Crystal	Space group	System	Theory	Remark	Result
wurtzite GaN	P63mc	nitrogen-hydrogen pair (N(i)–H(i)), in its lowest form at each charge	HSE06	the pair may not be bound; it may have changed its form; a charge isn't stable at this strain; not checked against measurements	change in formation energy at -2% biaxial strain in the (001) plane (charge +2, Fermi level at the valence band top) 687 meV
lone Mo adatom on the Mg-alloyed Cu(100) surface, with Mg in 25% of top-layer sites	-	-	r2SCAN+rVV10	the added element's arrangement is assumed	distance to the nearest Cu atom (at the easiest hop's saddle) 2.47 Å; height above the clean surface's outermost atom (at the easiest hop's saddle) 1.83 Å; Bader charge (at the easiest hop's saddle) -0.08 e; magnitude of its Hirshfeld spin moment (at the easiest hop's saddle) 4.54 μB
N on O's site in amorphous InGaZnO4 (cooled at 3 K/ps)	-	charge -1, as a nitride ion, with N bonded to Zn at 1.93 Å, Ga at 1.97 Å, In at 2.13 Å, In at 2.16 Å	r²SCAN	a learned potential made the glass	highest harmonic wavenumber of the defect's atoms, with the host held 638 cm-1; Bader charge of that N -1.53 e
one hafnium atom on an unsupported 1T-PtSe2 monolayer with two selenium vacancies, one on each side, at the closest possible distance	-	-	RPBE on r2SCAN+rVV10 geometries	the same calculation in r2SCAN+rVV10 missed its lab check; a lower state that displaces an atom of the sheet isn't counted	binding energy (at its deepest site, against the free atom, positive if bound) 7.44 eV
reaction Ta((CH3)3CN)(N(CH3)2)(NH)* → Ta((CH3)3CN)(NH)* + N(CH3)2* on N-terminated ε-TaN(10-11)	-	-	harmonic transition-state theory on r2SCAN+rVV10//rev-vdW-DF2	the same calculation in rev-vdW-DF2 missed its lab check on barriers; the saddle has no imaginary mode on a rigid slab; the barrier may be too low, as DFT didn't follow the whole path	log10 of the forward rate constant in s⁻¹ (200 °C) -0.9; log10 of the forward rate constant in s⁻¹ (300 °C) 1.4; log10 of the forward rate constant in s⁻¹ (400 °C) 2.9; log10 of the backward rate constant in s⁻¹ (300 °C, per site at unit coverages) 4.6
fluorinated wurtzite ZnO(10-10) with 11.9 F/nm²	-	reaction Zn* + 2 F* + N2H4(g) → Zn vacancy + ZnF2(N2H4)(g) at a top Zn atom (originally bonded to 4 F and 1 O), 1.34 nm² cell	rev-vdW-DF2//r2SCAN+rVV10	not checked against measurements; the surface is metastable, as it has a lower form	overall reaction energy per atom removed 1.28 eV
the reaction Si3H8* + Br* → SiH3SiH2SiH2* + HBr* on Si-terminated C54-TiSi2(111) precovered with 8.8 Br per nm²	-	1.36 nm² cell	optB88-vdW//rev-vdW-DF2	not checked against measurements; the surface itself rearranges; the layer rearranges into a lower form than its reference; it may split as it lands; an adsorbed state may be short-lived; the layer rearranges into a higher form than its reference, and a lower one may exist; the layer has a lower arrangement that the search missed; the search may have missed a lower arrangement of the layer; may include a further rebuilding of the surface; the layer is metastable	reaction energy (each species adsorbed separately) 1.03 eV
GaN (wurtzite), Sc content 41.7% of cation sites	-	(0001) film at +3% biaxial strain, one quasi-random Ga28Sc20N48 cell	PBEsol	not checked against measurements	lattice constant a 3.431 Å; lattice constant c 4.947 Å
thermal ALD of CoSi films on a (100)-oriented, Co/Si-terminated CoSi substrate by successive exposures to Co(1,4-diisopropyl-1,4-diazabutadiene)2, SiHCl3 and H2	-	doses: 10 Pa for 2 s then 100 Pa for 10 s then 100 Pa for 10 s, with 5 s purges, iPr-dad: 1,4-diisopropyl-1,4-diazabutadiene	a mean-field microkinetic model on optB88-vdW//rev-vdW-DF2 (worse than guessing on published processes)	this model missed its lab check; growth from the precursor alone may be false; the model has no sink for the precursor's carbon, so any that stays limits growth; some by-products' volatility is assumed; no growth of CoSi, with solid Si3N4 favoured; that may be false, as this functional puts deposition too far uphill; not yet steady	net Co growth per cycle (100 °C) 0.044 atoms/nm²; net Si growth per cycle (100 °C) 0.044 atoms/nm²
gas-phase oxidative addition Rh(EtCp) + H2 → RhH2(EtCp)	-	-	ωB97X-D3(BJ)	-	reaction entropy at 298 K and 1 bar -135.4 J/(mol K); zero-point contribution to the reaction enthalpy 17.6 kJ/mol
amorphous organosilicate dielectric (SiCOH) averaging 0.67 methyl groups per silicon atom (simulated as Si27C18O45H54)	-	reaction Si-O + HBr → Si-Br + H-O of one molecule with one Si-O bond, at one 1.63 Å bond picked for a low transition state, with the attacked Si bonded to 3 O and 1 C, and the leaving O to 2 Si at an angle of 140° to the bond	transition-state theory on r2SCAN+rVV10	not checked against measurements; the glass is a bond-switching model; may be several orders of magnitude too high; rough, as the saddle's unstable mode wasn't resolved; no tunnelling or back reaction	log10 of the rate constant in s⁻¹ (once the molecule is beside the bond, 25 °C) -10.0; log10 of the rate per bond in s⁻¹ (in equilibrium with the gas at 1 bar, 25 °C) -11.0
polar Pca2₁ phase of Hf0.5Zr0.5O2 with 6.25 cat.% Y and F on 3.12% of anion sites	-	stress-free, one quasi-random Hf15Zr15Y2O62F2 cell, single domain, axis 1 the long one and 3 along the polarization as counted from fluorite	r2SCAN+rVV10	not checked against measurements	elastic constant C11 380 GPa; elastic constant C22 391 GPa; elastic constant C33 380 GPa; elastic constant C23 129 GPa; elastic constant C13 114 GPa; elastic constant C12 149 GPa
amorphous multicomponent oxide with In, Ga and Zn cations in a mole ratio of 1:3:6	-	O atom (bonded to 1 Ga and 2 Zn; 3.55 Å from the defect) at an O vacancy (charge +2; the missing O was bonded to 1 Ga and 2 Zn; nearest metals Ga at 1.8 Å, Zn at 2.6 Å, Zn at 3.0 Å, Zn at 3.3 Å and Zn at 3.5 Å)	r²SCAN	such values missed their lab check; a learned potential made the glass; includes a lasting rearrangement of the glass	quadrupole coupling C_Q of ¹⁷O 4.78 MHz; field-gradient asymmetry η 0.54
gaseous toluene	-	-	ωB97X-D3(BJ)	-	zero-point energy 3.515 eV
gaseous Ti(NMe2)3⁻	-	triplet, anion of: tris(dimethylamido)titanium	ωB97X-D3(BJ)	a ground state's spin is unsure	shortest Ti-N distance (center to ligand) 2.000 Å; longest Ti-N distance (center to ligand) 2.007 Å; smallest N-Ti-N angle 108 degrees; largest N-Ti-N angle 127 degrees
a free-standing (100) film of 6 cation layers cut from non-polar orthorhombic (Pbcn) ZrO2	-	indexed on a 5.0 × 5.6 × 5.2 Å cell, bare	r2SCAN+rVV10	not checked against measurements; the Pbcn crystal isn't quite a minimum; it may have no barrier to the lower form; only metastable; the k-mesh can miss a band edge	ionisation energy (face with the higher vacuum level) 7.06 eV; ionisation energy (face with the lower vacuum level) 7.03 eV; electron affinity (face with the higher vacuum level) 3.44 eV; electron affinity (face with the lower vacuum level) 3.41 eV; calculated band gap (counting any surface states) 3.62 eV
beryllium–osmium neutral-atom pair in isolation	-	lowest electronic state found, spin-unrestricted	scalar-relativistic r2SCAN	-	expectation value of S² (0.45 Å apart) 0.00; expectation value of S² (0.5 Å apart) 0.00; expectation value of S² (0.6 Å apart) 0.00; expectation value of S² (0.7 Å apart) 0.00; expectation value of S² (0.8 Å apart) 0.00; expectation value of S² (0.9 Å apart) 0.00
the gas-phase dissociative ionization e⁻ + Si(nPr)(OMe) → Si(OMe)⁺ + nPr + 2 e⁻	-	-	B2GP-PLYP-D3(BJ)//ωB97X-D3(BJ)	not checked against measurements	thermochemical threshold energy at 0 K 9.05 eV
gas-phase reaction TaCl(OiPr)4 → TaCl(OiPr)3 + OiPr	-	-	ωB97M-V//PBE0-D3(BJ)	not checked against measurements	bond dissociation enthalpy at 298 K 435.8 kJ/mol; Gibbs energy of reaction at 298 K and 1 bar 377 kJ/mol; Gibbs energy of reaction at 500 K and 1 bar 335 kJ/mol; Gibbs energy of reaction at 700 K and 1 bar 293 kJ/mol
gaseous CHCCHCCF2	-	-	PBE0-D3(BJ)	-	dipole moment 1.75 D; HOMO energy -7.79 eV; calculated HOMO-LUMO gap 5.91 eV; zero-point energy 134.6 kJ/mol; standard entropy at 298 K 342 J/(mol K)
the aqueous cleavage of the Si-Si bond of SiH(SiH3)2-SiH3 (a cluster model of silicon) by HF with HCl	-	3 further explicit waters, etchant at 1 mol/L, its parts already together, direct path with no adduct	PBE0-D3(BJ)/SMD//B3LYP-D4	this method missed its lab check	Gibbs energy barrier at 25 °C (largest rise from the reactants or any minimum reached first) 133.8 kJ/mol; log10 of the Eyring rate per bond in s⁻¹ (25 °C, 1 mol/L of preassociated etchant) -10.7
regular Si-N bond near the interface of Si2N2O on Si(001)	-	2.2 Å into the amorphous Si2N2O from interface 1, total charge 0, reaction: Si-N + HF → Si-F + H-N	r2SCAN+rVV10	one path at one site in one model; the bonds that change differ from those named; may include a change elsewhere in the stack; not checked against measurements	reaction energy (final less initial state) -1.82 eV
Ta	Im-3m	Al randomly substituted for Ta, 3.0 per 100 lattice sites	PBEsol	-	root-mean-square displacement of the atoms from their lattice sites 0.02 Å; largest principal strain against the perfect crystal at equal volume (in any cell, uncertain by up to 2 points) 0.2 %
aqueous conversion of [Bi(HO2)(OH)(H2O)3]⁺ (roughly square pyramidal, singlet, ligand bound by 1 O, protonated at O) to [Bi(HO2)(OH)(H2O)2]⁺ (seesaw, singlet, ligand bound by 1 O, protonated at O)	-	balanced by liquid water; ligand, in any protonation state: peroxide	r2SCAN-D4/SMD//B3LYP-D4 with no outer waters	not checked against measurements	standard Gibbs energy change at 25 °C -4.9 kJ/mol